{"compound": "tetragonal BaZn₁₁", "space_group": "I4₁/amd", "system": "(100) surface plane", "method": "r²SCAN", "γ_surf [J m⁻²]": 1.0}
{"compound": "orthorhombic BaIrZn₃", "space_group": "Imma", "system": "(010) surface plane", "method": "r2SCAN+rVV10", "γ_surf [J m⁻²]": 1.1}
{"compound": "rhombohedral PbGa₂I₆", "space_group": "R3", "system": "(0001) surface plane", "method": "r2SCAN+rVV10", "γ_surf [J m⁻²]": 0.1}
{"compound": "monoclinic Pd₅Se₄", "space_group": "P2₁/c", "system": "(10-2) surface plane", "method": "r2SCAN+rVV10", "γ_surf [J m⁻²]": 0.8}
{"compound": "tetragonal ZnGaAlS₄", "space_group": "I-4", "system": "(101) surface plane", "method": "r²SCAN", "γ_surf [J m⁻²]": 0.7}
{"compound": "Ta2Nb5W5", "space_group": "C2/m", "system": "(311) surface", "method": "r²SCAN", "γ_surf [J m⁻²]": 2.8}
{"compound": "BaCuSb2", "space_group": "P4/nmm", "system": "(102) surface", "method": "r2SCAN+rVV10", "γ_surf [J m⁻²]": 0.6}
{"compound": "α2-Ti₃Al", "system": "(30-31) surface plane", "method": "r²SCAN", "γ_surf [J m⁻²]": 2.2}